Simulation summary

compound & symmetry & theory & K$_{0}$ [GPa] \\
\hline
tetragonal Ca$_{2}$LaCP & P4mm, tetragonal & PET-OMAD-S (machine-learned potential) & 47 \\
K3BrI2 & P4/mmm & PBEsol & 16 \\
rhombohedral CSi$_{9}$ & R3m, rhombohedral & PET-MAD-S 1.6 (machine-learned potential) & 99 \\
cubic Sn$_{3}$As$_{4}$ & P$\bar{4}$3m, cubic & PBE & 35 \\